Computed values

compound, case, functional, remark, Bader charge of the reacting Cu atom at the transition state [e], Bader charge of the reacting C atom at the transition state [e], Bader charge of the reacting H atom at the transition state [e]
"Cu (111), bare", "reaction HfCp(NMe2)3 → C11H22HfN3* + H* (by C-H scission; HfCp(NMe2)3 = (cyclopentadienyl)tris(dimethylamido)hafnium) at a full inhibitor layer of HCOOH (bound by HCOOH → CHO2* + ½ H2; 6.7 per nm²), 1.48 nm² cell", r²SCAN+rVV10, "an unconfirmed saddle; the inhibitors move aside, over an unknown barrier", 0.07, 0.52, -0.14